* intermetallic MgZrPdGa in F-43m, No. 216: DFT-r2SCAN volume 17.6 Å³/atom